DFT results

* pristine α-Al2O3(0001), Al atom (bonded to 3 Cl, and to 3 O of the surface) of intact adsorbed AlCl3, surface coverage 0.73 nm⁻²: r2SCAN ΔSCF on r2SCAN+rVV10 geometries (remark: its lab check passed, but had no case like this; its calibration, in a metal, may not carry over) Al 2p3/2 BE (vs. E_vac of the adsorbate-free surface, one-point calibration to experiment) 80.69 eV